First-principles data

At the SOGGA level, CsNO3 (Pmmn) (+1% biaxial strain in the (100) plane) shows an E_strain of 0.274 meV per atom and a mean in-plane normal stress in the tension-positive convention of 0.467 GPa.
At the PET-OMat-S (machine-learned potential) level, Co2Fe3 (No. 12) (-2.4% biaxial strain parallel to (001)) shows an E_strain of 15.62 meV per atom and a mean in-plane normal stress in the tension-positive convention of -9.448 GPa.
At the SevenNet-0 (machine-learned potential) level, fergusonite LaNbO4 (No. 15) (+1.6% strain applied along the [001] axis) (remark: doubtful) shows an E_strain of 0.685 meV per atom and a uniaxial normal stress (compression negative) of 0.932 GPa.
According to r2SCAN, LiC2HO2 (No. 2) (-1.5% strain applied along the [100] axis) has an E_strain of 0.411 meV per atom and a uniaxial normal stress (compression negative) of -0.809 GPa.